| Crystal | System | Method | Weight of the assigned motion in the band [%] |
|---|---|---|---|
| α-cristobalite SiO2(101) with 4.9 single silanols per nm² | band of the rock of CH3 bonded to N (mixed with the antisymmetric deformation of CH3 bonded to N; the highest in wavenumber of 3 such; one mode per cell) at the reacting site before the step O-Hf(C5H5)(NMe2)(OH)* + H2O → O-Hf(C5H5)(OH)2* + HNMe2 (earlier: HfCp(NMe2)3 binds at O-H and loses NMe2 as HNMe2, then H2O replaces the grafted group's NMe2 with OH, releasing HNMe2), 1.6 nm² cell | r2SCAN+rVV10 | 67 |